tetragonal Pb<sub>2</sub>ZnS<sub>2</sub>Se (I-4m2, tetragonal) / PBEsol / mean atomic volume: 29.0 Å^3/atom
WSeTe (R3m) / GW (G0W0 from PBE) / theoretical minimum vertical band gap: 1.769 eV
Ge2Si (I-4m2), +2% biaxial strain in the (110) plane / GW (G0W0 from PBE) / theoretical VBM–CBM gap: 0.64 eV
rhombohedral CaSnS<sub>2</sub> (R-3m, rhombohedral), cell parameters taken from CaPbS<sub>2</sub> / PBE / theoretical VBM–CBM gap: 1.30 eV
orthorhombic AuNiIn<sub>8</sub> (C222, orthorhombic) / WC (remark: doubtful: the k-mesh, or the interpolation on it, may be too coarse) / DOS near E<sub>F</sub> (about ±0.2 eV): 0.464 states/eV per atom
orthorhombic HfTi<sub>3</sub>O<sub>8</sub> (Pmmm, orthorhombic), +1.6% strain along [010], no Poisson relaxation / PBE / theoretical VBM–CBM gap: 1.74 eV
wurtzite SiGe, +3.6% biaxial strain parallel to (0001), zero out-of-plane strain / HSE06 / theoretical VBM–CBM gap: 0.50 eV [lab value: Si0.5Ge0.5 (alloy, amorphous): optical gap = 1.43 eV (film, hydrogenated a-Si,Ge:H, about 50 at.% Ge, magnetron sputtered, Tauc plot)]
monoclinic ZrTi<sub>3</sub>Si<sub>2</sub>Ge<sub>2</sub> (Pm, monoclinic) / LDA / DOS near E<sub>F</sub> (about ±0.2 eV): 0.427 states/eV per atom
Mg2Pb (Fm-3m), +3% uniaxial strain along [001], other dimensions held / PET-OMat-S (machine-learned potential) / lowest zone-center optical phonon frequency (negative if imaginary): 149.6 1/cm
orthorhombic HfZrSnSiO<sub>8</sub> (Pmmm, orthorhombic), cell parameters taken from HfSnGeSiO<sub>8</sub> / PBEsol (remark: doubtful) / theoretical VBM–CBM gap: 1.82 eV
tetragonal RbGa<sub>3</sub> (I-4m2, tetragonal), +2.4% biaxial strain parallel to (100), zero out-of-plane strain / PBE / average nearest-neighbor distance ⟨d<sub>NN</sub>⟩: 2.894 Å / shortest Ga–X distance (X in the first shell): 2.526 Å / longest Ga–neighbour distance in the first coordination sphere: 2.921 Å
Hg4SSeTe2 (P3m1), +0.8% [0001] uniaxial strain / PET-OMAD-S (machine-learned potential) / mean atomic volume: 30.8 Å^3/atom
monoclinic Ni<sub>2</sub>Pt<sub>2</sub>GeSi<sub>3</sub> (Pm, monoclinic) / rSCAN / DOS near E<sub>F</sub> (about ±0.2 eV): 0.238 states/eV per atom
orthorhombic Si<sub>3</sub>N<sub>2</sub>O<sub>3</sub> (Cmc2<sub>1</sub>, orthorhombic) / HSE06@PBE / theoretical minimum vertical band gap: 4.854 eV
rhombohedral LiAu (R-3m, rhombohedral) / PBE+D3 / DOS near E<sub>F</sub> (about ±0.2 eV): 0.301 states/eV per atom / Fermi-surface average of v<sub>F</sub>: 9.847 10⁵ m/s
TaN (I41md), -1.5% biaxial strain in the (110) plane / PBEsol0 (remark: doubtful: the step to a band edge, which was taken from another method's bands, may not hold here) / theoretical minimum vertical band gap: 2.051 eV